Simulation summary

## CdHgSeTe in #156
PBEsol results
lattice constant a: 4.467 Å
lattice constant c: 7.309 Å
density: 6.830 g/cm³
mean distance to the nearest neighbour: 2.689 Å
shortest distance between two atoms: 2.636 Å

## TaSnSe$_{4}$ in #10
PBE+D3(BJ) results
lattice constant a: 5.908 Å
lattice constant b: 3.630 Å
lattice constant c: 6.774 Å
density: 7.038 g/cm³
mean distance to the nearest neighbour: 2.619 Å
β of the conventional cell: 91.28 °

## ZrCd$_{2}$ in #227
PBE results
lattice constant a: 8.002 Å

## MgZnO2 in Pmmn, Na substituting for Mg (site 2 of 2), 12.5% Na
r²SCAN results
lattice constant a: 3.010 Å
lattice constant b: 4.232 Å
lattice constant c: 12.05 Å
mean distance from the doped site to its 6 nearest neighbours: 2.239 Å
change in volume per atom: 0.790 %

## InGaAs$_{2}$ in #6
PBEsol results
lattice constant a: 9.912 Å
lattice constant b: 4.145 Å
lattice constant c: 9.931 Å

## Zn$_{3}$PbSn$_{2}$P$_{6}$ in #115, selenium at the phosphorus position (site 2 of 3), on 1 of 12 sublattice sites
PBE results
lattice constant a: 4.115 Å
lattice constant c: 17.18 Å
mean distance from the doped site to its 4 nearest neighbours: 2.651 Å
change in volume per atom: 2.449 %

## coesite (silicon(IV) oxide) in #15
r²SCAN results
lattice constant a: 7.149 Å
lattice constant b: 12.40 Å
lattice constant c: 7.138 Å
β of the conventional cell: 119.5 °
experiment: a = 7.143, c = 12.36 Å (coesite, 296 K, monoclinic setting with gamma = 120 deg, X-ray diffraction, on the paper's own axes)

## ZrTi$_{2}$N$_{3}$ in #139, lead at the titanium position, on 1 of 10 sublattice sites
r²SCAN results
lattice constant a: 3.146 Å
lattice constant c: 13.31 Å
mean distance from the doped site to its 6 nearest neighbours: 2.413 Å
change in volume per atom: 4.627 %

## GaAlPAs in #160, tin at the aluminum position, on 1 of 7 sublattice sites
r²SCAN results
lattice constant a: 3.952 Å
lattice constant c: 19.49 Å
mean distance from the doped site to its 4 nearest neighbours: 2.565 Å
change in volume per atom: 1.827 %

## MgInAlO$_{4}$ in #160, tin at the aluminum position, on 1 of 4 sublattice sites
PBEsol results
lattice constant a: 3.339 Å
lattice constant c: 25.46 Å
mean distance from the doped site to its 5 nearest neighbours: 2.064 Å
change in volume per atom: 4.827 %

## Al$_{5}$GaN$_{6}$ in #157
PBEsol results
lattice constant a: 5.412 Å
lattice constant c: 5.029 Å
density: 3.759 g/cm³
mean distance to the nearest neighbour: 1.896 Å
shortest distance between two atoms: 1.886 Å

## HfO$_{2}$ (hafnium(IV) oxide) in #29, copper at the hafnium position, on 1 of 8 sublattice sites
r²SCAN results
lattice constant a: 5.204 Å
lattice constant b: 4.967 Å
lattice constant c: 5.035 Å
mean distance from the doped site to its 7 nearest neighbours: 2.145 Å
change in volume per atom: -1.309 %

## ZnTe in P6422, I substituting for Te, 1 in 12
PBEsol results
lattice constant a: 4.234 Å
lattice constant c: 9.812 Å
mean distance from the doped site to its 4 nearest neighbours: 2.926 Å
change in volume per atom: 1.597 %

## Cu$_{2}$Al$_{3}$ in #166, gold at the copper position, 25% Au-doped
PBE results
lattice constant a: 2.908 Å
mean distance from the doped site to its 12 nearest neighbours: 2.831 Å
change in volume per atom: 5.239 %

## molybdenite (moly disulfide) in #194, niobium at the molybdenum position, on 1 of 8 sublattice sites
PBE+D3(BJ) results
lattice constant a: 3.175 Å
lattice constant c: 11.91 Å
mean distance from the doped site to its 6 nearest neighbours: 2.430 Å
change in volume per atom: 0.356 %

## Mo$_{2}$Pt$_{3}$Au$_{3}$ in #99, zinc at the gold position (next to 4 Au, 4 Mo and 4 Pt), 16.7% Zn-doped
PBE results
lattice constant a: 3.963 Å
lattice constant c: 8.304 Å
mean distance from the doped site to its 12 nearest neighbours: 2.852 Å
change in volume per atom: -1.029 %

## WGeSi in #107
PBEsol results
lattice constant a: 3.257 Å
lattice constant c: 8.013 Å
density: 11.12 g/cm³
mean distance to the nearest neighbour: 2.629 Å
shortest distance between two atoms: 2.627 Å

## BN, O substituting for N in a sheet, 1 in 16
PBE results
lattice constant a: 2.514 Å
height between the outermost atoms: 0.000 Å
mean distance from the doped site to its 3 nearest neighbours: 1.498 Å
change in area per atom: 0.121 %

## Na$_{6}$S$_{5}$O in #143, lithium at the sodium position (9-fold site), on 1 of 18 sublattice sites
PBEsol results
lattice constant a: 7.433 Å
lattice constant c: 5.291 Å
mean distance from the doped site to its nearest neighbour: 1.920 Å
change in volume per atom: -1.248 %

## RuNiAl$_{2}$ in #123
PBEsol results
lattice constant a: 2.975 Å
lattice constant c: 5.685 Å
density: 7.055 g/cm³
mean distance to the nearest neighbour: 2.536 Å
shortest distance between two atoms: 2.534 Å

## Ge$_{3}$Si in #156
PBE results
lattice constant a: 4.005 Å
lattice constant c: 6.609 Å
density: 4.449 g/cm³
mean distance to the nearest neighbour: 2.450 Å
shortest distance between two atoms other than H: 2.443 Å

## Rb2Zr3OF12 in R-3m, K substituting for Rb (site 3 of 3), 1 in 4
PBEsol results
lattice constant a: 7.713 Å
lattice constant c: 29.42 Å
mean distance from the doped site to its 6 nearest neighbours: 2.788 Å
change in volume per atom: -1.265 %

## MgZn$_{5}$O$_{6}$ in #156
r²SCAN results
lattice constant a: 3.247 Å
lattice constant c: 15.59 Å

## Pb3ZrTi2O9 in Pmm2
PBE results
lattice constant a: 3.947 Å
lattice constant b: 11.75 Å